First-principles data

a-SiO₂ with a surface OH coverage of 4.1 per nm², reaction O-[C3H9Si]* + AlHMe2 → O-AlHMe* + [C3H9Si]Me (AlHMe2 = hydridodimethylaluminium) at a full inhibitor layer of (dimethylamino)trimethylsilane (bound by SiMe3(NMe2) + H* → SiC3H9* + C2H7N; 2.8 per nm²), supercell area 1.45 nm², p_gas = 10 Pa
functional: transition-state theory on ωB97M-V//r2SCAN+rVV10
remark: not checked against measurements; one patch of a glass that a learned potential made; the slab has a lower form; with estimated vibrations
log10 of the net rate per site in s⁻¹, ignoring competing reactions (150 °C): -9.0
log10 of the net rate per site in s⁻¹, ignoring competing reactions (250 °C): -7.7
log10 of the net rate per site in s⁻¹, ignoring competing reactions (350 °C): -6.8

bare TiN(100), reaction MoCl5 → MoCl4* + Cl* at a full inhibitor layer of benzaldehyde (bound by benzaldehyde → benzaldehyde*; 2.2 per nm²), less one molecule per cell,, 1.78 nm² cell, gas at 10 Pa
functional: transition-state theory on optB88-vdW//r2SCAN+rVV10
remark: not checked against measurements; an unconfirmed saddle; its electronic state is in doubt; other bonds change too; the inhibitors move aside, over an unknown barrier; the product can fall back, so it assumes a further step that takes 1 s; with estimated vibrations
log10 of the net rate per site in s⁻¹, ignoring competing reactions (250 °C): 0.7
log10 of the net rate per site in s⁻¹, ignoring competing reactions (400 °C): 0.7
log10 of the net rate per site in s⁻¹, ignoring competing reactions (550 °C): 0.7

amorphous HfO2 with 6.7 F per nm², reaction HfCl4 → HfCl3* + Cl* at a full inhibitor layer of aniline (bound by aniline → aniline*; 3.3 per nm²), 1.19 nm² cell, gas at 10 Pa
functional: transition-state theory on r2SCAN+rVV10
remark: not checked against measurements; a surface atom is drawn up, over an unknown barrier; from a constrained structure, not a true saddle; one patch of a glass that a learned potential made; the product can fall back, so it assumes a further step that takes 1 s; the slab has a lower form; the true top may be higher; with estimated vibrations
log10 of the net rate per site in s⁻¹, ignoring competing reactions (150 °C): -7.0
log10 of the net rate per site in s⁻¹, ignoring competing reactions (250 °C): -8.3
log10 of the net rate per site in s⁻¹, ignoring competing reactions (350 °C): -9.2

bare W(110), reaction ZrCp(NMe2)3 → C11H22N3Zr* + H* (by C-H scission; ZrCp(NMe2)3 = (cyclopentadienyl)tris(dimethylamido)zirconium) at a full inhibitor layer of (dimethylamino)trimethylsilane (bound by SiMe3(NMe2) → SiC5H14N* + ½ H2; 2.0 per nm²), less one molecule per cell,, 1.48 nm² cell, gas at 10 Pa
functional: transition-state theory on r2SCAN+rVV10
remark: not checked against measurements; an unconfirmed saddle; assumes that the H is carried off; with estimated vibrations
log10 of the net rate per site in s⁻¹, ignoring competing reactions (150 °C): 4.2
log10 of the net rate per site in s⁻¹, ignoring competing reactions (250 °C): 4.1
log10 of the net rate per site in s⁻¹, ignoring competing reactions (350 °C): 4.1